Calculations on K3Ni2P2 (space group C2/m) with r2SCAN+rVV10 yield a spin polarisation of the current, negative for the minority spin of 0.0 %, a root-mean-square Fermi velocity of 3.55 10⁵ m/s, a lowest plasma frequency of any direction of 0.20 eV, a resistivity times mean free path of 55.1 10⁻¹⁶ Ω m², a resistivity times mean free path, along the best axis of 18.9 10⁻¹⁶ Ω m² and a highest plasma frequency of 3.36 eV.
With DFT-r2SCAN, we obtain for hP16-WB3 a spin polarisation of the current, negative for the minority spin of 0.0 %, a lowest plasma frequency of any direction of 2.53 eV, a highest plasma frequency of any direction of 3.50 eV, a resistivity times mean free path of 41.1 10⁻¹⁶ Ω m², a resistivity times mean free path, along the best axis of 28.2 10⁻¹⁶ Ω m² and a resistivity times mean free path, along the worst axis of 53.3 10⁻¹⁶ Ω m².
Calculations on PbLu2C (space group P6_3/mmc, #194) with r2SCAN+rVV10 yield a spin polarisation of the current, negative for the minority spin of 0.0 %, a root-mean-square Fermi velocity of 6.18 10⁵ m/s, a lowest plasma frequency of any direction of 1.24 eV, a resistivity times mean free path of 20.1 10⁻¹⁶ Ω m², a resistivity times mean free path, along the best axis of 14.0 10⁻¹⁶ Ω m² and a resistivity times mean free path, along the worst axis of 174.4 10⁻¹⁶ Ω m².
With r2SCAN+rVV10, we obtain for Zr5Sn2C3 (space group R-3m) a spin polarisation of the current, negative for the minority spin of 0.0 %, a root-mean-square Fermi velocity of 6.81 10⁵ m/s, a lowest plasma frequency of any direction of 2.76 eV, a resistivity times mean free path of 18.2 10⁻¹⁶ Ω m², a resistivity times mean free path, along the best axis of 14.3 10⁻¹⁶ Ω m² and a resistivity times mean free path, along the worst axis of 40.4 10⁻¹⁶ Ω m².
Calculations on PdBi4I2 (space group I4/mcm) with r2SCAN+rVV10 yield a spin polarisation of the current, negative for the minority spin of 0.0 %, a root-mean-square Fermi velocity of 5.34 10⁵ m/s, a lowest plasma frequency of any direction of 1.87 eV, a resistivity times mean free path of 36.2 10⁻¹⁶ Ω m², a resistivity times mean free path, along the best axis of 19.1 10⁻¹⁶ Ω m² and a resistivity times mean free path, along the worst axis of 65.4 10⁻¹⁶ Ω m².
With DFT-r2SCAN, we obtain for BaPtP (space group P-6m2) a spin polarisation of the current, negative for the minority spin of 0.0 %, a lowest plasma frequency of any direction of 1.13 eV, a highest plasma frequency of any direction of 5.65 eV, a resistivity times mean free path of 17.2 10⁻¹⁶ Ω m², a resistivity times mean free path, along the best axis of 12.1 10⁻¹⁶ Ω m² and a resistivity times mean free path, along the worst axis of 124.0 10⁻¹⁶ Ω m².
With r2SCAN+rVV10, we obtain for NdIrPt2Be2 (space group Cccm) a spin polarisation of the current, negative for the minority spin of 0.0 %, a root-mean-square Fermi velocity of 6.74 10⁵ m/s, a lowest plasma frequency of any direction of 3.20 eV, a resistivity times mean free path of 13.8 10⁻¹⁶ Ω m², a resistivity times mean free path, along the best axis of 7.4 10⁻¹⁶ Ω m² and a resistivity times mean free path, along the worst axis of 26.6 10⁻¹⁶ Ω m².
With r2SCAN+rVV10, we obtain for YRh3Si2 (space group P6/mmm) a spin polarisation of the current, negative for the minority spin of 0.0 %, a root-mean-square Fermi velocity of 7.70 10⁵ m/s, a lowest plasma frequency of any direction of 2.88 eV, a resistivity times mean free path of 17.2 10⁻¹⁶ Ω m², a resistivity times mean free path, along the best axis of 8.2 10⁻¹⁶ Ω m² and a resistivity times mean free path, along the worst axis of 38.8 10⁻¹⁶ Ω m².
With DFT-r2SCAN, we obtain for Ni4Ba3P4H2 (space group P4/mmm, #123) a spin polarisation of the current, negative for the minority spin of 0.0 %, a lowest plasma frequency of any direction of 0.13 eV, a highest plasma frequency of any direction of 4.88 eV, a resistivity times mean free path of 15.4 10⁻¹⁶ Ω m², a resistivity times mean free path, along the best axis of 10.3 10⁻¹⁶ Ω m² and a root-mean-square Fermi velocity of 4.66 10⁵ m/s.
With DFT-r2SCAN, we obtain for GaNiNb4 (space group P4/mcc, #124) a spin polarisation of the current, negative for the minority spin of 0.0 %, a lowest plasma frequency of any direction of 2.18 eV, a highest plasma frequency of any direction of 2.89 eV, a resistivity times mean free path of 20.5 10⁻¹⁶ Ω m², a resistivity times mean free path, along the best axis of 15.8 10⁻¹⁶ Ω m² and a resistivity times mean free path, along the worst axis of 24.1 10⁻¹⁶ Ω m².
Calculations on Pt4Th3 (space group R-3, #148) with DFT-r2SCAN yield a spin polarisation of the current, negative for the minority spin of 0.0 %, a lowest plasma frequency of any direction of 2.31 eV, a highest plasma frequency of any direction of 3.50 eV, a resistivity times mean free path of 23.4 10⁻¹⁶ Ω m², a resistivity times mean free path, along the best axis of 15.8 10⁻¹⁶ Ω m² and a resistivity times mean free path, along the worst axis of 30.8 10⁻¹⁶ Ω m².
With DFT-r2SCAN, we obtain for YB12 (space group Fm-3m, #225) a spin polarisation of the current, negative for the minority spin of 0.0 %, a lowest plasma frequency of any direction of 5.32 eV, a highest plasma frequency of any direction of 5.32 eV, a resistivity times mean free path of 18.6 10⁻¹⁶ Ω m², a resistivity times mean free path, along the best axis of 18.6 10⁻¹⁶ Ω m² and a resistivity times mean free path, along the worst axis of 18.6 10⁻¹⁶ Ω m².
With DFT-r2SCAN, we obtain for CoNiP (space group P4/nmm) a spin polarisation of the current, negative for the minority spin of 0.0 %.
Calculations on Pd2YSi2 (space group I4/mmm, #139) with DFT-r2SCAN yield a spin polarisation of the current, negative for the minority spin of 0.0 %, a lowest plasma frequency of any direction of 4.77 eV, a highest plasma frequency of any direction of 6.96 eV, a resistivity times mean free path of 11.2 10⁻¹⁶ Ω m², a resistivity times mean free path, along the best axis of 7.6 10⁻¹⁶ Ω m² and a resistivity times mean free path, along the worst axis of 14.7 10⁻¹⁶ Ω m².
With DFT-r2SCAN, we obtain for Pd2FeH2 (space group I4/mmm, #139) a spin polarisation of the current, negative for the minority spin of 0.0 %, a lowest plasma frequency of any direction of 2.55 eV, a highest plasma frequency of any direction of 4.70 eV, a resistivity times mean free path of 14.1 10⁻¹⁶ Ω m², a resistivity times mean free path, along the best axis of 10.8 10⁻¹⁶ Ω m² and a resistivity times mean free path, along the worst axis of 36.1 10⁻¹⁶ Ω m².
Calculations on V4SiSb2 (space group I4/mcm) with r2SCAN+rVV10 yield a spin polarisation of the current, negative for the minority spin of 0.0 %, a root-mean-square Fermi velocity of 1.90 10⁵ m/s, a lowest plasma frequency of any direction of 1.61 eV, a resistivity times mean free path of 28.1 10⁻¹⁶ Ω m², a resistivity times mean free path, along the best axis of 17.7 10⁻¹⁶ Ω m² and a resistivity times mean free path, along the worst axis of 39.7 10⁻¹⁶ Ω m².
With r2SCAN+rVV10, we obtain for LaH (space group P4_2/mmc, #131) a spin polarisation of the current, negative for the minority spin of 0.0 %, a root-mean-square Fermi velocity of 4.34 10⁵ m/s, a lowest plasma frequency of any direction of 3.54 eV, a resistivity times mean free path of 15.8 10⁻¹⁶ Ω m², a resistivity times mean free path, along the best axis of 14.8 10⁻¹⁶ Ω m² and a resistivity times mean free path, along the worst axis of 18.0 10⁻¹⁶ Ω m².
With DFT-r2SCAN, we obtain for Pt3Lu4Si (space group Pmn2_1, #31) a spin polarisation of the current, negative for the minority spin of 0.0 %, a lowest plasma frequency of any direction of 1.08 eV, a highest plasma frequency of any direction of 2.00 eV, a resistivity times mean free path of 44.6 10⁻¹⁶ Ω m², a resistivity times mean free path, along the best axis of 30.6 10⁻¹⁶ Ω m² and a resistivity times mean free path, along the worst axis of 82.8 10⁻¹⁶ Ω m².
With r2SCAN+rVV10, we obtain for RuLa2I (space group P6_3/mmc, #194) a spin polarisation of the current, negative for the minority spin of 0.0 %, a root-mean-square Fermi velocity of 4.48 10⁵ m/s, a lowest plasma frequency of any direction of 1.71 eV, a resistivity times mean free path of 25.8 10⁻¹⁶ Ω m², a resistivity times mean free path, along the best axis of 19.7 10⁻¹⁶ Ω m² and a resistivity times mean free path, along the worst axis of 68.4 10⁻¹⁶ Ω m².
Calculations on Ga2Ag7Ti3 (space group P4/mmm, #123) with r2SCAN+rVV10 yield a spin polarisation of the current, negative for the minority spin of 0.0 %, a root-mean-square Fermi velocity of 5.14 10⁵ m/s, a lowest plasma frequency of any direction of 2.34 eV, a resistivity times mean free path of 13.4 10⁻¹⁶ Ω m², a resistivity times mean free path, along the best axis of 9.8 10⁻¹⁶ Ω m² and a resistivity times mean free path, along the worst axis of 51.7 10⁻¹⁶ Ω m².
With DFT-PBE, we obtain for GaZr3 (space group I-4, #82) a spin polarisation of the current, negative for the minority spin of 0.0 %.
With DFT-r2SCAN, we obtain for Sn3In5 (space group Pmma, #51) a spin polarisation of the current, negative for the minority spin of 0.0 %, a lowest plasma frequency of any direction of 1.65 eV, a highest plasma frequency of any direction of 5.78 eV, a resistivity times mean free path of 23.3 10⁻¹⁶ Ω m², a resistivity times mean free path, along the best axis of 15.2 10⁻¹⁶ Ω m² and a resistivity times mean free path, along the worst axis of 109.3 10⁻¹⁶ Ω m².
Calculations on IrBa (space group P6_3/mmc, #194) with r2SCAN+rVV10 yield a spin polarisation of the current, negative for the minority spin of 0.0 %, a root-mean-square Fermi velocity of 7.97 10⁵ m/s, a lowest plasma frequency of any direction of 1.85 eV, a resistivity times mean free path of 18.5 10⁻¹⁶ Ω m², a resistivity times mean free path, along the best axis of 7.5 10⁻¹⁶ Ω m² and a resistivity times mean free path, along the worst axis of 67.6 10⁻¹⁶ Ω m².
With DFT-r2SCAN, we obtain for Pb7Hg16Se5 (space group P4/mmm, #123) a spin polarisation of the current, negative for the minority spin of 0.0 %, a lowest plasma frequency of any direction of 2.11 eV, a highest plasma frequency of any direction of 4.71 eV, a resistivity times mean free path of 25.3 10⁻¹⁶ Ω m², a resistivity times mean free path, along the best axis of 19.3 10⁻¹⁶ Ω m² and a resistivity times mean free path, along the worst axis of 67.1 10⁻¹⁶ Ω m².